DFT results

Within r²SCAN+rVV10, C6H9Cl3O [P21/c] is found to have a Cl 3p orbital occupancy per atom of 5.1 and a centroid of the occupied Cl 3p PDOS (E_VBM = 0) of -3.15 eV.
Within r²SCAN + spin-orbit coupling, Ba3SrMg2Si4O14 [Cm] is found to have an energy separation of the spin-split valence bands of 13 meV and a SOC-induced conduction-band spin splitting of 0.00 meV.
Ti3Mn5P4 [Pm] was studied in r²SCAN, where its average volume per atom equals 13 Å^3/atom.
Bi2Ti4O11 [C2/c] was studied in r²SCAN, where its average Bader volume of Bi equals 19.0 Å3, its average Bader volume of Ti equals 6.9 Å3 and its average Bader volume of O equals 13.0 Å3.
TlInGeF6 [P3m1] was studied in r²SCAN, where its electric field gradient Vzz at Tl equals 2.91 ×10²¹ V/m², its EFG asymmetry parameter η at the Tl site equals 0.00, its electric field gradient Vzz at In equals 0.80 ×10²¹ V/m², its EFG asymmetry parameter η at the In site equals 0.00, its magnitude of e²qQ/h at the In site equals 14.9 MHz and its highest zero-field quadrupole resonance frequency of the In nuclei equals 2.49 MHz.
Cd2Nb2O7 [Ima2] was studied in r²SCAN, where its hole effective mass along [100] equals 2.0 m0, its hole eff. mass (c direction) equals 3.0 m0 and its hole effective mass along the b axis equals 3.2 m0.
Within r²SCAN, Mg14MnBi [P-6m2] is found to have a density of states at the Fermi energy of 0.42 per eV per atom.
C18H6Br2N2O2 [P21/c] was studied in HSE, where its calculated E_gap equals 1.9 eV.
Ba2Au7In [P-4m2] was studied in HSE, where its calculated E_gap equals 0.0 eV.
BCAO [R-3] was studied in r²SCAN+U, where its K/μ equals 1.63, its longitudinal speed of sound equals 4.84 km s⁻¹, its vt equals 2.81 km s⁻¹, its mean acoustic wave velocity equals 3.12 km s⁻¹, its T_Debye equals 394 K and its minimum lattice thermal conductivity κ_min equals 1.0 W m⁻¹ K⁻¹.
Within r²SCAN+rVV10, C16H14AuI3N2S4 [P21/m] is found to have a hull distance of 180 meV per atom, a cohesive energy of 4.68 eV atom⁻¹, a mass density of 2.84 g/cm3 and an E_form (SOC) of -0.022 eV atom⁻¹.
HfNi4Al3 [P4/mmm] was studied in r²SCAN, where its imaginary part of the interband dielectric function at 0.5 eV equals 40, its imaginary part of the interband dielectric function at 0.75 eV equals 28, its imaginary part of the interband dielectric function at 1 eV equals 25, its imaginary part of the interband dielectric function at 1.25 eV equals 26, its imaginary part of the interband dielectric function at 1.5 eV equals 14 and its imaginary part of the interband dielectric function at 2 eV equals 11.
Zn2SiAs3 [Imm2] was studied in r²SCAN, where its real part ε1 of the complex permittivity for 633 nm light equals 7.6 and its imaginary permittivity ε″ at 633 nm equals 2.0.
Within r²SCAN, Y2Ru2Zn [Immm] is found to have an Y 4d orbital occupancy per atom of 2.0, an Y 4d-band center vs. EF (occupied states) of -2.17 eV, a Ru 4d orbital occupancy per atom of 7.6, a Ru 4d-band center vs. EF (occupied states) of -2.11 eV, a Zn 3d orbital occupancy per atom of 9.9 and a Zn 3d-band center vs. EF (occupied states) of -7.13 eV.
LaNi3Ga2 [P6/mmm] was studied in r²SCAN, where its average volume per atom equals 16 Å^3/atom.
Within r²SCAN+rVV10 shifted to the HSE06 gap, LiNbBr6 [R-3] is found to have a real part of the refractive index at 589 nm with the electric field perpendicular to c of 3.05 and a n (E ∥ c, λ = 589 nm) of 3.25.
Within r²SCAN + spin-orbit coupling, K3NbTe4 [I-43m] is found to have a split-off energy Δso of 0.43 eV, an energy separation of the spin-split valence bands of 0.00 meV and a SOC-induced conduction-band spin splitting of 0.00 meV.
Within r²SCAN, HoCuIn [P-62m] is found to have a (ρλ)_max (worst transport axis) of 40.1 ×10⁻¹⁶ Ω m².
Y2MgSe [R-3m] was studied in r²SCAN+rVV10, where its imaginary part of the interband dielectric function at 0.5 eV equals 28, its imaginary part of the interband dielectric function at 0.75 eV equals 33, its imaginary part of the interband dielectric function at 1 eV equals 29, its imaginary part of the interband dielectric function at 1.25 eV equals 13, its imaginary part of the interband dielectric function at 1.5 eV equals 9.9 and its imaginary part of the interband dielectric function at 2 eV equals 16.
Within r²SCAN+rVV10, C16H11BrO [Pc] is found to have a VB1–VB2 splitting of 0.00 eV.
Li3Pu3VS8 [R-3m] was studied in r²SCAN, where its Fermi-level DOS projected onto Pu 6d orbitals (per eV per Pu atom) equals 0.037, its Fermi-level DOS projected onto Pu 5f orbitals (per eV per Pu atom) equals 2.27, its Fermi-level DOS projected onto V 3d orbitals (per eV per V atom) equals 0.15 and its Fermi-level DOS projected onto S 3p orbitals (per eV per S atom) equals 0.023.
Within r²SCAN+rVV10, C2H6BaN4O5 [P21/c] is found to have a DOS effective mass md* of the conduction band of 18 m0, a conduction band effective density of states Nc at 300 K of 2e+21 cm^-3, an energy difference between the first and second conduction bands of 0.00 eV, a hole eff. mass of 26 m0, an in-plane hole mass of 20 m0 and a m*_DOS,h of 19 m0.
Within r²SCAN+U, KUSiO5 [C2/c] is found to have an average Bader volume of K of 18.8 Å3, an average Bader volume of U of 15.7 Å3, an average Bader volume of Si of 2.9 Å3 and an average Bader volume of O of 16.7 Å3.
La2Ru2Ga3 [P-1] was studied in r²SCAN, where its (ρλ)_max (worst transport axis) equals 28.3 ×10⁻¹⁶ Ω m².
TlNi(SO4)2 [C2/m] was studied in r²SCAN+U, where its site-resolved magnetic moment (Ni) equals 1.47 μB.
C24H40N2O12 [P-1] was studied in r²SCAN+rVV10, where its electric field gradient Vzz at N equals -2.94 ×10²¹ V/m², its EFG asymmetry parameter η at the N site equals 1, its magnitude of e²qQ/h at the N site equals 1.45 MHz and its highest zero-field quadrupole resonance frequency of the N nuclei equals 1.45 MHz.
ScMg4Pd5 [P4/mmm] was studied in r²SCAN, where its average partial charge on scandium by Bader partitioning equals 1.60 e, its average partial charge on magnesium by Bader partitioning equals 1.58 e and its average partial charge on palladium by Bader partitioning equals -1.58 e.
Within r²SCAN+rVV10 shifted to the HSE06 gap, CdAl2Te3Se [P1] is found to have a refractive index (589 nm, 21° from c) of 2.83, a refractive index at 589 nm in a direction 37° from the a axis of 2.84 and a n (λ = 589 nm, E at 48° to b) of 2.88.
Within r²SCAN + spin-orbit coupling, Rb2TiSb2Se6 [C2/m] is found to have an energy separation of the spin-split valence bands of 0.00 meV, a linear-in-k valence-band spin-splitting parameter of 0.00 eV Å, a SOC-induced conduction-band spin splitting of 0.00 meV and a spin-splitting coefficient α for conduction electrons of 0.00 eV Å.
Nb3PoBr7 [P3m1] was studied in r²SCAN+rVV10, where its mn* parallel to the (001) plane equals 9.5 m0 and its electron m* (∥ c) equals 1.2 m0.
Within r²SCAN+U, BaMn2O4 [P21/m] is found to have a DOS effective mass md* of the conduction band of 7.4 m0, a conduction band effective density of states Nc at 300 K of 5.1e+20 cm^-3, a spacing of the two lowest conduction bands in the spin channel of the CBM of 0.01 eV, a hole eff. mass of 1.1 m0, a m*_DOS,h of 2.7 m0 and a valence band effective density of states Nv at 300 K of 1.1e+20 cm^-3.
Fe4Ni7Cu [P-1] was studied in r²SCAN, where its formation energy per atom equals 0.0 eV atom⁻¹.